According to PET-OMat-S (machine-learned potential), Mg$_6$S$_4$TeSe in P3 (-1.2% biaxial strain in the (0001) plane) has an E$_{strain}$ of 1.832 meV atom⁻¹ and a half-trace of the in-plane stress tensor (compression negative) of -0.981 GPa.

At the PET-OMat-S (machine-learned potential) level, orthorhombic MgGeN2 in Pna21 (+1% biaxial strain in the (001) plane) shows an E$_{strain}$ of 2.339 meV atom⁻¹ and a half-trace of the in-plane stress tensor (compression negative) of 3.043 GPa.

According to GFN1-xTB (tight binding), CoRu$_7$ in P4/mmm (+1.6% uniaxial strain along [001], other dimensions held) has an E$_{strain}$ of 4.144 meV atom⁻¹ and a uniaxial stress σ (positive in tension) of 5.165 GPa.

According to PBEsol, ordered Hf$_{0.25}$Ti$_{0.75}$O$_2$ in C2/m (+3% biaxial strain in the (100) plane) has an E$_{strain}$ of 19.31 meV atom⁻¹ and a half-trace of the in-plane stress tensor (compression negative) of 9.774 GPa.

According to PBE, TiWO$_4$ in Pmn2$_1$ (+2.4% shear strain between [010] and [001]) has an E$_{strain}$ of 4.475 meV atom⁻¹ and a shearing stress of 5.395 GPa.

At the PET-OMat-S (machine-learned potential) level, MnFePtNi in Pmm2 (+1% biaxial strain in the (010) plane) shows an E$_{strain}$ of 1.069 meV atom⁻¹ and a half-trace of the in-plane stress tensor (compression negative) of 1.357 GPa.

At the PBEsol level, In5P2Sb3 in Imm2 (+1% uniaxial strain along [010]) shows an E$_{strain}$ of 0.625 meV atom⁻¹ and a uniaxial stress σ (positive in tension) of 0.662 GPa.

At the SevenNet-l3i5 (machine-learned potential) level, Ni$_2$FeO$_3$ in P$\bar{3}$m1 (+0.8% biaxial strain in the (10-10) plane) (remark: not the ground state) shows an E$_{strain}$ of 1.163 meV atom⁻¹ and a half-trace of the in-plane stress tensor (compression negative) of 2.357 GPa.

At the revPBE level, GeSi5 in Imm2 (+3% uniaxial strain along [001]) shows an E$_{strain}$ of 6.921 meV atom⁻¹ and a uniaxial stress σ (positive in tension) of 3.573 GPa.

At the PET-OMat-S (machine-learned potential) level, PdMnSbBi in P3m1 (+1.5% biaxial strain in the (0001) plane, other dimensions held) shows an E$_{strain}$ of 4.218 meV atom⁻¹ and a half-trace of the in-plane stress tensor (compression negative) of 1.926 GPa.

According to MACE-MPA-0 (machine-learned potential), Ru$_3$TiO$_8$ in C2/m (-3% uniaxial strain along [001]) has an E$_{strain}$ of 2.878 meV atom⁻¹ and a uniaxial stress σ (positive in tension) of -2.711 GPa.

At the PBEsol level, NaLaTi$_2$O$_6$ (sodium lanthanum titanate) in P4/mmm (-2.4% uniaxial strain along [010]) shows an E$_{strain}$ of 5.669 meV atom⁻¹ and a uniaxial stress σ (positive in tension) of -6.313 GPa.

At the LAK level, MgZnSn2O6 in R3 (+3.6% biaxial strain in the (0001) plane) (remark: doubtful: it includes the strain energy of another functional's geometry) shows an E$_{strain}$ of 23.35 meV atom⁻¹.

According to PBEsol, ordered Sc$_{0.5}$In$_{0.5}$N in P4/mmm (-0.75% uniaxial strain along [001]) has an E$_{strain}$ of 0.556 meV atom⁻¹ and a uniaxial stress σ (positive in tension) of -1.867 GPa.

At the PBEsol level, SnTiZn$_2$O$_6$ in R3 (+1.5% uniaxial strain along [0001]) shows an E$_{strain}$ of 1.363 meV atom⁻¹ and a uniaxial stress σ (positive in tension) of 2.938 GPa.

According to SevenNet-l3i5 (machine-learned potential), C54 titanium disilicide in Fddd (+1.5% biaxial strain in the (001) plane, other dimensions held) has an E$_{strain}$ of 6.371 meV atom⁻¹ and a half-trace of the in-plane stress tensor (compression negative) of 4.615 GPa.